Computed values

a mean-field microkinetic model on r2SCAN+rVV10//rev-vdW-DF2 (worse than guessing on published processes) gives thermal ALD of Ni on Ni(111) from Ni(iPr-dad)2, then H2O (doses: 10 Pa for 2 s then 100 Pa for 10 s, with 5 s purges, iPr-dad: 1,4-diisopropyl-1,4-diazabutadiene) (remark: this model missed its lab check; the model has no sink for the precursor's carbon, so any that stays limits growth; no growth of Ni, with solid C favoured; that may be false, as this functional puts deposition too far uphill) a net Ni growth per cycle (100 °C) of 0.00 atoms/nm² and a net Ni growth per cycle (200 °C) of 0.018 atoms/nm².

a mean-field microkinetic model on optB88-vdW//rev-vdW-DF2 (worse than guessing on published processes) gives thermal ALD of NiSi₂ on Si-terminated NiSi₂(111) using Ni(EtCp)2 and SiH₃Cl dosed in that order (doses: 10 Pa for 2 s then 100 Pa for 10 s, with 5 s purges) (remark: this model missed its lab check; growth from the precursor alone may be false; the model has no sink for the precursor's carbon, so any that stays limits growth; saturation is unsure, as dense layers rebuild the surface; unlimited, CVD-like growth from an endless supply of gas, off the film's composition) a net Ni growth per cycle (200 °C) of 7.1 atoms/nm², a net Si growth per cycle (200 °C) of 0.060 atoms/nm², a net Ni growth per cycle (400 °C) of 2000 atoms/nm² and a net Si growth per cycle (400 °C) of 22 atoms/nm².